initially bare Al(111), then modified (added Cl: 3.6 per nm²), recoil ejection of AlCl from the surface, kick along the outward normal to the group fragment of 1 Al and 1 Cl as a whole with ligands that it shared with its neighbours, which has 8 Al-Al and 1 Cl-Al bonds to the surface and whose Al lies 3.55 Å below the highest atom, 0.83 nm² cell at 0 K, one trajectory after a recoil of 4.001 eV / r2SCAN molecular dynamics / rise of the fragment of 1 Al and 1 Cl (at 159.52 fs) 3.53 Å / rise of the fragment of 1 Al and 1 Cl (at 198.48 fs) 4.01 Å / rise of the fragment of 1 Al and 1 Cl (at 245.23 fs) 4.53 Å / rise of the fragment of 1 Al and 1 Cl (at 288.08 fs) 5.01 Å